Computed values

At the GGA-PBEsol level, the (100) face of orthorhombic IrF4 (Fdd2, #43) (film thickness 9.4 Å) shows a VBM depth below vacuum of 7.28 eV.